## (010)-oriented Ba1 Ca8 Sr4 surface [C2/m, monoclinic], 8.5 Å thick layer
HSE06 results
remark: doubtful: it includes the strain energy of another functional's geometry
surface energy: 0.39 J/m2

## Fe1 Mn5 Ni8 Pt2 [P-1, triclinic]
PBEsol results
net moment: 1.42 μB/atom

## Ti3NbRu4 [P4/mmm], (110) surface, 10.8 Å film
HSE06 results
density of states within about 0.2 eV of the Fermi level: 0.460 states/eV per atom

## (110)-oriented As1 Ir1 Te1 surface [P2_1/c, monoclinic], 13.1 Å thick layer
r2SCAN results
surface energy: 1.48 J/m2

## Bi1 In2 Mg1 [P4/mmm, tetragonal]
r2SCAN results
lattice constant a: 4.414 Å
lattice constant c: 5.495 Å

## Ca1 Mg1 P2 Se5 Te1 [P1, triclinic]
PBE0 results
calculated band gap: 3.32 eV

## ordered Mg0.375Cd0.375Zn0.25O [Amm2, orthorhombic], neutral magnesium antisite on the cadmium site (Mg_Cd) (site 2 of 2), simulation box of 32 atoms
AM05 results
calculated widest gap near the Fermi level: 0.528 eV
calculated gap between filled and empty levels: 0.528 eV

## (11-20)-oriented As2 K2 Pb1 Sn1 surface [P3m1, trigonal], 6.3 Å thick layer
BLYP results
electron affinity: 2.63 eV

## (11-20)-oriented As3 Ga4 In1 N2 surface [R3m, rhombohedral], 3.7 Å thick layer
N12 results
remark: doubtful: it includes the strain energy of another functional's geometry
surface energy: -0.02 J/m2

## Ta2Ge [I4/mcm]
r²SCAN+SOC results
density of states within about 0.4 eV of the Fermi level: 0.496 states/eV per atom

## Cu2 La5 Ni5 [C2/m, monoclinic], yttrium atom occupying a lanthanum lattice site (Y_La) (11-fold site), 1-in-15 replacement
HISS results
density of states within about 0.4 eV of the Fermi level: 0.488 states/eV per atom

## PuRu [Pm-3m], (110) surface, 4.7 Å film
LDA results
remark: doubtful
surface energy: 1.42 J/m2